rev-vdW-DF2 predicts that CoCl adsorbed on the mixed aluminum/cobalt-terminated (110) face of CoAl already carrying 14.3 aluminum adatoms per square nanometer (0.91 nm² cell) (remark: the surface itself rearranges; an adsorbed state may be short-lived) has a d(Co_ads–Al_surf), shortest of 2.25 Å, a d(Cl_ads–Al_surf), shortest of 2.27 Å and an intra-adsorbate Co–Cl bond length of 2.30 Å.